First-principles data

r²SCAN predicts that an In atom (bonded to 5 O; to 6 O without the defect; 2.29 Å from the defect) at an O vacancy (charge +2; the missing O was bonded to 2 In and 2 Zn; nearest metals Zn at 2.2 Å, In at 2.3 Å, In at 2.4 Å, Zn at 2.5 Å and Zn at 3.4 Å) in amorphous form of InGaZnO4 (remark: not checked against measurements; a learned potential made the glass; without the cell's charged background, about 0.2 eV higher per unit of positive charge; with the core hole its sign may differ) has an initial-state In 1s core-level shift (CLS) from the mean In binding energy in the defect-free film of 0.07 eV and a change in the atom's initial-state In 1s binding energy on introducing the defect of 0.33 eV. r²SCAN predicts that an In atom (bonded to 5 O; 3.96 Å from the defect) at interstitial H (charge -1; as a hydroxyl; nearest metals Ga at 2.6 Å, In at 2.6 Å, In at 2.6 Å, In at 2.7 Å and In at 3.2 Å) in amorphous In-Ga oxide (In:Ga = 1:1) (remark: not checked against measurements; a learned potential made the glass; it may ionize in a larger cell; metals trap two of the electrons, and in HSE06 such forms are almost never as stable as charge +1; without the cell's charged background, about 0.2 eV higher per unit of positive charge; with the core hole its sign may differ) has an initial-state In 1s core-level shift (CLS) from the mean In binding energy in the defect-free film of -0.04 eV and a change in the atom's initial-state In 1s binding energy on introducing the defect of -0.09 eV.